At the hybrid DFT (HSE06) level, a V_O–2H complex near the o-Hf0.5Zr0.5O2(100)/a-SiO2 interface (distance from interface 1 into the amorphous SiO2: 1.9 Å) (remark: one site in one model; shallow levels aren't counted; the passivant doesn't stay bonded at the defect; the defect moves or rebonds away from this site) shows a favored charge state at EF = EV of orthorhombic Hf0.5Zr0.5O2 of 4 e and a lowest-formation-energy charge state at the CBM of orthorhombic Hf0.5Zr0.5O2 of -2 e.